Computed values

[DFT (r2SCAN)] Pb3Cd2O8 (P63mc), (0001) surface (remark: may be polar): surface energy σ = 0.60 J/m^2